Li2MnRhP2 in P4/nmm, tetragonal; r2SCAN; formation energy: -0.78 eV per atom